First-principles data

PET-OMat-S (machine-learned potential) predicts that tetragonal Ca2MnCoO6 (#123) has a stiffness matrix element C44 of 81.12 GPa.
PBE predicts that a two-dimensional crystal of CaH2O2 has a unit-cell parameter a of 3.630 Å, a vertical height h between the lowest and highest atoms of 4.217 Å, a smallest first-neighbour distance of oxygen of 0.969 Å and a distance from oxygen to the furthest atom in its first coordination sphere of 0.969 Å.